Simulation summary

| compound | space group | system | experiment | theory | remark | surface energy γ [J m⁻²] |
|---|---|---|---|---|---|---|
| BaNiS2(1 0 0) surface | P4/nmm, #129 | film thickness 6.5 Å | - | PET-OMat-S (machine-learned potential) | - | 0.60 |
| antifluorite dilithium oxide(1 1 1) surface | - | film thickness 10.7 Å | - | PBE | - | 0.53 |
| bcc columbium(1 1 0) surface | - | film thickness 11.5 Å | Nb (Im-3m): mean surface energy 2.1 J/m² (high temperature, near melting point) | PBE | doubtful: it includes the strain energy of another functional's geometry | 2.08 |
| Ga3AlN2P2 | Cm | (010) surface, 5.3 Å film | - | LDA | doubtful: it includes the strain energy of another functional's geometry | 1.19 |
| anatase-type zirconium(IV) oxide(0 0 1) surface | - | film thickness 16.2 Å | ZrO2 (monoclinic, P21/c): mean surface energy 3.4 J/m² (surface enthalpy, anhydrous surface, averaged over facets, calorimetry on nanoparticles) | rigid-ion Morse (force field) | - | 1.69 |
| anatase-type tin(IV) oxide(1 0 0) surface | - | film thickness 8.0 Å | - | SevenNet-0+D3(BJ) (machine-learned potential) | - | 1.08 |
| ordered InP0.5As0.5(11-20) surface | P3m1, #156 | film thickness 6.3 Å | - | PET-MAD-S 1.6 (machine-learned potential) | - | 0.62 |
| Y2In(10-10) surface | P63/mmc, #194 | film thickness 13.8 Å | - | PET-OMat-S (machine-learned potential) | - | 1.01 |
| ordered Cd0.5Zn0.5O(11-20) surface | R3m, #160 | film thickness 5.0 Å | - | PBE | doubtful: it includes the strain energy of another functional's geometry | 0.70 |
| VW3Ge2Si6(1 0 0) surface | C2/m, #12 | film thickness 11.8 Å | - | r2SCAN | - | 2.21 |
| ordered Ga0.8Al0.2Bi(1 0 0) surface | Imm2, #44 | film thickness 4.5 Å | - | PET-OMat-S (machine-learned potential) | - | 0.28 |
| ScGaAlN3(0 1 0) surface | Imm2, #44 | film thickness 6.6 Å | - | LDA | doubtful: it includes the strain energy of another functional's geometry | 1.36 |
| InGaAlAs3(1 0 0) surface | Imm2, #44 | film thickness 8.2 Å | - | PET-OMAD-S (machine-learned potential) | - | 0.63 |
| W3GeSi5(0 1 0) surface | Cm, #8 | film thickness 9.1 Å | - | PBE | doubtful: it includes the strain energy of another functional's geometry | 2.20 |
| Cd3SeS2(1 1 0) surface | Cmc21, #36 | film thickness 12.6 Å | - | PET-OMat-S (machine-learned potential) | - | 0.27 |
| iron palladium (FePd) | P-6m2, #187 | (11-20) facet, film thickness 6.8 Å | - | PBE | - | 1.57 |